DFT results

Within rev-vdW-DF2, CFO(ads) → CF(ads) + O(ads) on the Rh(100) surface is found to have a TS O···C distance (bond cleavage) of 2.02 Å, a transition-state imaginary-mode wavenumber with immobile slab atoms, sign dropped of 438 cm-1, a net charge on the adsorbate at the saddle point (Bader partitioning) of -0.78 e and a zero-point energy correction to the forward activation energy of -0.04 eV.